Simulation summary

Si-terminated TiSi(210) (unit cell with b < c < a) with an adsorbed layer of CH3CH(CH3)O, 0.97 nm² cell | RPBE//rev-vdW-DF2 (remark: not checked against measurements) | mean formation energy per adsorbate (1.0 per nm², against CH4(g), H2O(g) and H2(g)) 1.83 eV | mean formation energy per adsorbate (2.1 per nm², against CH4(g), H2O(g) and H2(g)) 1.85 eV | mean formation energy per adsorbate (3.1 per nm², against CH4(g), H2O(g) and H2(g)) 1.94 eV | mean formation energy per adsorbate (4.1 per nm², against CH4(g), H2O(g) and H2(g)) 2.03 eV | mean formation energy per adsorbate (5.1 per nm², against CH4(g), H2O(g) and H2(g)) 2.61 eV
Si, H_{i}–Ag_{Si} center, charge +1, spin 1/2, about C1 symmetry, nucleus: Si with 4 Si at 2.36 to 2.37 Å, 3.76 Å from the atom with the most spin | r2SCAN on HSE06 geometries | net spin on the atom (in its Voronoi cell) 0.032 electrons
P substituting for Al at the metastable form of the coincidence interface of IrAl(110) with O-terminated α-quartz SiO2(0001), one solute atom per 1.27 nm², matched at 10:6 surface cells, rotated by 0°, SiO2 strained by 1.4% and -0.6% | r2SCAN meta-GGA (remark: not checked against measurements; an idealized interface, with no sites tried inside the SiO2; the partner has distorted; the clean interface may be only metastable; the host has moments that may be an artifact; the conductor would break within itself first; the fracture surfaces are metastable; the bare oxygen-rich face may have a lower form) | free-surface segregation energy from a substitutional site in bulk IrAl (negative if bound) (solute on the IrAl fracture surface) -5.12 eV
bare monoclinic HfO2(-111) substrate, ordered monolayer of the phosphonic acid C11H23O3P (R-PO(OH)2 → RPO3H* + H*, R = undec-10-enyl, H* on a surface anion), 2.29 molecules per nm², 1 per cell | optB88-vdW on rev-vdW-DF2 geometries (remark: not checked against measurements; protons moved, so the layer isn't quite the equation's product) | reaction energy per molecule (from the uncoated surface and the gas, negative if favourable) -4.73 eV
reaction Ir(EtCp)(chd)* → Ir(EtCp)* + chd* on Ir(111) precovered with 1.2 (EtCp) per nm², 1.61 nm² cell, chd: 1,3-cyclohexadiene | harmonic transition-state theory on rev-vdW-DF2 (remark: this method missed its lab check on clean surfaces' barriers; may be too fast, as any rise to the separated fragments isn't counted) | log10 of the forward rate constant in s⁻¹ (200 °C) -16.7 | log10 of the forward rate constant in s⁻¹ (300 °C) -11.8 | log10 of the forward rate constant in s⁻¹ (400 °C) -8.3 | log10 of the reaction probability per collision from the gas (300 °C, if the layer doesn't block it) -21.0
a-HfO2/a-SiO2 stack, O atom (bonded to 1 Si at 1.62 Å and 1 Hf at 1.97 Å with an angle of 132°; 2.4 Å from the defect's centre; 1.5 Å into the amorphous SiO2 from the interface) at interstitial H (charge -1; 2.3 Å into the amorphous SiO2 from the interface) in a stack | HSE06 ΔSCF (remark: atoms' shifts narrowly missed their lab check; one small model of the interface) | core-level O 1s binding-energy shift (relative to the same atom without the defect) -2.34 eV
ferroelectric t-BaTiO3(001) (P4mm) between (001)-oriented palladium plates with no voltage across them, 16 cation planes thick, ending in TiO2 below and BaO above, fcc Pd strained to fit the film, abrupt single-domain model, polarized toward the top interface, reached by spontaneous reversal from the opposite polarity, at the interface that the polarization points toward | r2SCAN+rVV10 (remark: not checked against measurements) | areal density of contacts from the film's Ba to the electrode's Pd 31.8 per nm² | shortest length of contacts from the film's Ba to the electrode's Pd 2.97 Å | mean length of contacts from the film's Ba to the electrode's Pd 3.77 Å
gaseous GaH2(SiMe3), name: dihydrido(trimethylsilyl)gallium | ωB97M-V//ωB97X-D3(BJ) | Si 3p share of the orbital emptied by vertical ionization 30 % | Ga 4p share of the orbital emptied by vertical ionization 26 % | H 1s share of the orbital emptied by vertical ionization 22 % | C 2p share of the orbital emptied by vertical ionization 12 % | share of the orbital emptied by vertical ionization that lies outside the free atoms' occupied shells 5 % | root-mean-square radius of the orbital emptied by vertical ionization 2.1 Å
C6H6 adsorbed on O-precovered Mo(110) with 11.4 O atoms per nm², 1.75 nm² cell | rev-vdW-DF2 (remark: this method missed its lab check on clean surfaces; the layer has a lower arrangement that the search missed) | adsorption energy (negative if bound) -1.00 eV
Re2LaSi2 (space group Imma, #74), r2SCAN structure, axes a < b < c | HSE06 + Boltzmann transport with a constant mean free path (remark: the same calculation in r2SCAN missed its lab check; so anisotropic that a polycrystal's value can lie far from the mean) | apparent carrier density from the size of the mean Hall coefficient at 295 K 3.47 ×10²² cm⁻³ | Hall mobility at 295 K per nm of mean free path 0.534 cm²/(V s)
sinoite (Si2N2O), Fe_{Si} defect, charge -2, spin 2, about C1 symmetry | r2SCAN on HSE06 geometries | net spin on all the Fe atoms 3.54 electrons | net spin on all the N atoms 0.26 electrons | net spin on all the O atoms 0.12 electrons | net spin on all the Si atoms 0.07 electrons
gas-phase dissociation WOCl4(PMe3) → WOCl4 + PMe3 | B2GP-PLYP-D3(BJ)//ωB97X-D3(BJ) (remark: not checked against measurements) | bond dissociation energy at 0 K 1.31 eV